Simulation summary

When Cd$_\text{Lu}$ in M-type lutetium orthotantalate (1 in 4) is calculated with MVS, the cell spin magnetic moment is 0.951 μ_B and the largest on-site spin moment is 0.099 μ_B. When a (001)-oriented AuSnSb surface [P2$_1$3, #198] (6.6 Å film) is calculated with DFT-r2SCAN, the avg. NN distance r$_{NN}$ is 2.644 Å and the film thickness measured between the outermost atomic centers is 4.782 Å. We ran DFT-HSE06 on Sb$_\text{P}$ in enargite-type copper(I) tetrathiophosphate (1 in 8) and found that its calculated width of the largest electronic gap close to E$_F$ is 1.982 eV and its calculated highest occupied to lowest unoccupied eigenvalue gap is 1.982 eV. When a (110)-oriented Hf$_5$Pd$_3$ surface [P4/mmm, #123] (6.9 Å film) is calculated with MVS, the near-Fermi-level density of states (DOS, window half-width ≈ 0.2 eV) is 1.032 states/eV per atom. We ran rVV10 on a sheet of ScTeI [Pmmn] (3 layers) and found that its cleavage energy is 0.33 J/m². We ran DFT-r2SCAN on a (10$\bar{1}$0)-oriented LaRh$_2$NiGa$_4$ surface [R$\bar{3}$m, #166] (6.0 Å film) and found that its E$_{vac}$ − E$_F$ is 3.99 eV. When YScAlN$_3$ [Cm, #8] is calculated with DFT-PBEsol, the bulk modulus B$_0$ is 167 GPa. When a slab cut parallel to the (010) plane of Sc$_3$In$_2$Se$_6$ (about 12 Å thick (on the ordered crystal's own axes), with Bi for the outermost In) is calculated with DFT-PBEsol, the E$_{vac}$ − E$_F$ is 4.24 eV.